Task: estimate the r2SCAN result for B12 Mg1 Si2 (No. 36).
Answer: shear modulus G 143 GPa and tensile modulus 337 GPa

Q: What does r2SCAN give for BaB$_{5}$C$_{2}$N$_{2}$H$_{3}$ (No. 8)?
A: The enthalpy of formation is -0.66 eV atom⁻¹.